With DFT-PBEsol, we obtain for an adsorbed Fe monomer on Si(100)-(2×1) with one H at each end of every surface dimer (remark: the same calculation in r2SCAN+rVV10 missed its lab check on barriers; the adatom is metastable, as it's lower once it enters or rearranges the surface; it may sink or react before it hops; it lies within the top layers, so is no ordinary adatom) an adatom migration barrier for hopping in the second most favourable direction of 1.570 eV.

With rev-vdW-DF2, we obtain for a single Cu adatom on bare GaAs(110) (remark: the same calculation in r2SCAN+rVV10 missed its lab check on barriers; the adatom is metastable, as it's lower once it enters or rearranges the surface) an adatom migration barrier for hopping in the second most favourable direction of 0.379 eV.

Calculations on a F adatom on Ru(10-10) with RPBE (remark: the same calculation in r2SCAN+rVV10 missed its lab check on barriers; the slab's magnetism may be an artefact) yield an adatom migration barrier for hopping in the second most favourable direction of 0.602 eV.

With r2SCAN+rVV10, we obtain for one Ru atom adsorbed on two Zn monolayers grown pseudomorphically on Cu(100) (remark: not checked against measurements; the search for paths was incomplete; a lower site may have been missed; the adatom is metastable, as it's lower once it enters or rearranges the surface; it may sink or react before it hops; the adatom is partly embedded, or the surface buckles under it; the added element's arrangement is assumed) an adatom migration barrier for hopping in the second most favourable direction of 0.410 eV and an activation barrier for atomic exchange between the adatom and the surface layer of 0.118 eV.